interstitial H near SiO$_{2}$ on polar GaN faces, 1.8 Å into the amorphous SiO2 from interface 1, the Ga face, (0001), of GaN against SiO2, bonded to 1 O at charge +1, bonded to 1 Ga at charge -1, Fermi level at the VBM of GaN, against H2 molecules
functional: HISS
remark: one site in one model; not checked against measurements
formation energy (charge +1): -3.11 eV
formation energy (charge -1): 2.84 eV

bare Ru(0001), band of the symmetric stretch of H bonded to Ru and Si (mixed with the antisymmetric stretch of H bonded to Ru and Si; 2 modes per cell) at the reacting site before the step Cl* + SiH3* → SiH3Cl (earlier: SiH3Cl dissociates at its bond to Cl), 1.0 nm² cell
functional: r2SCAN+rVV10
remark: such values missed their lab check in r2SCAN+rVV10
harmonic wavenumber (intensity-weighted mean): 1778 cm-1
harmonic wavenumber with D in place of H: 1263 cm-1

2H-AlN, Si atom occupying an Al lattice site adjacent to the N self-interstitial, charge -1, spin 1/2, about C1 symmetry, nucleus: N with 3 Al at 1.84 to 1.95 Å and 1 Si at 1.85 Å, 1.85 Å from the atom with the most spin
functional: HSE06 hybrid DFT
remark: this charge is never the stable one
isotropic ¹⁴N hyperfine coupling a: 32.9 MHz
axial ¹⁴N hyperfine coupling b (A∥ = a + 2b): 2.93 MHz
net spin on the atom (in its Voronoi cell): 0.071 electrons
net s spin on the atom (in its PAW sphere): 0.011 electrons
net p spin on the atom (in its PAW sphere): 0.035 electrons

intermediate in the aqueous cleavage of the Si-C bond of Si(OH)2-CH2 in the ring Si(OH)2CH2(SiH2CH2) (a cluster model of SiC or SiCO) by F⁻, 3 further explicit waters, etchant at 1 mol/L, associative path; at this point: adduct
functional: B3LYP-D4/C-PCM
Si-C distance (bond to the leaving group): 1.973 Å
Si-F distance (new bond): 1.843 Å
angle between the new bond and the bond to the leaving group: 180 degrees